First-principles data

H_{i}-O_{i} in monoclinic Ga2O3 (net charge +1, oxygen site of coordination number 3, defect symmetry C1) was studied in r2SCAN meta-GGA, where its d_min(H–O) at the defect (80-atom host supercell, 1 k-point) equals 1.013 angstrom, its hydrogen–oxygen contact distance to the closest acceptor in front of the defect's H (supercell of 80 sites, single-k-point sampling) equals 1.491 angstrom, its length of the defect's O-O bond from a single-k-point calculation in a supercell of 80 sites equals 1.430 angstrom and its net μ_spin equals 0 Bohr magnetons.
Ge on Si's site next to interstitial H in alpha-quartz SiO2 in P3221 (charge +1, C1 symmetry) was studied in RPBE at r²SCAN's lattice, where its d(H–O) at the defect (72-atom host supercell, 1 k-point) equals 0.993 angstrom and its hydrogen–oxygen contact distance to the closest acceptor in front of the defect's H (supercell of 72 sites, single-k-point sampling) equals 2.112 angstrom.